At the r²SCAN level, an In atom (bonded to 6 O; 3.55 Å from the defect) at interstitial H (charge -1; as a hydroxyl; nearest metals Zn at 2.5 Å, Zn at 2.5 Å, In at 2.6 Å, Ga at 2.7 Å and Ga at 2.9 Å) in low-density amorphous structure of InGaZnO$_4$ at 5.53 grams per cubic centimetre (remark: not checked against measurements; a learned potential made the glass; metals trap two of the electrons, and in HSE06 such forms are almost never as stable as charge +1; without the cell's charged background, about 0.2 eV higher per unit of positive charge; with the core hole its sign may differ) shows an initial-state In 1s binding-energy shift (relative to its element's mean in the defect-free film) of -0.35 eV and an initial-state In 1s binding-energy shift (relative to the same atom without the defect) of -0.13 eV.
At the r²SCAN level, an In atom (bonded to 5 O; 3.27 Å from the defect) at interstitial H (charge -1; as H on metal; nearest metals Zn at 1.7 Å, In at 2.0 Å, Ga at 2.7 Å, In at 3.2 Å and In at 3.3 Å) in amorphous In-Ga-Zn oxide (In:Ga:Zn = 2:1:1) (remark: not checked against measurements; a learned potential made the glass; usually not the lowest form at this charge; without the cell's charged background, about 0.2 eV higher per unit of positive charge; with the core hole its sign may differ) shows an initial-state In 1s binding-energy shift (relative to its element's mean in the defect-free film) of 0.23 eV and an initial-state In 1s binding-energy shift (relative to the same atom without the defect) of -0.07 eV.
According to r²SCAN, an In atom (bonded to 5 O; 3.33 Å from the defect) at an O vacancy holding two H (charge 0; as two H on metals; the missing O was bonded to 4 In; nearest metals In at 2.1 Å, In at 2.4 Å, In at 2.7 Å, In at 2.8 Å and In at 3.5 Å) in In$_2$O$_3$ with an amorphous structure (remark: not checked against measurements; a learned potential made the glass; includes a lasting rearrangement of the glass; with the core hole its sign may differ) has an initial-state In 1s binding-energy shift (relative to its element's mean in the defect-free film) of 0.22 eV and an initial-state In 1s binding-energy shift (relative to the same atom without the defect) of -0.08 eV.